Simulation summary

Crystal; Symmetry; System; Theory; Remark; Formation enthalpy [eV per atom]
Au3In2CuNi6; Pmm2; -; PET-OMat-S (machine-learned potential); -; 0.03
TiVGe4; F222; -; DFT (PBEsol); doubtful: it includes the strain energy of another functional's geometry; -0.37
HfPtSe3Te; Pm; sheet, 1 layer; r²SCAN+D3(BJ); -; -0.75
CdRh2La2; P4/mbm; -; DFT (PBEsol); -; -0.58